Simulation summary

We ran ωB97M-V/SMD//B3LYP-D4 with no outer waters on [As(C2O4)(OH)2]⁻ in aqueous solution (seesaw, singlet, ligand bound by 2 carboxyl O; ligand, in any protonation state: oxalate) and found that its lowest As–O(carboxyl) Wiberg bond index is 0.17, its As–O(ligand carboxyl) Wiberg bond order (max.) is 0.57, its smallest As–O(hydroxide) Wiberg bond index (WBI) is 0.77 and its max. WBI(As–OH) is 0.83.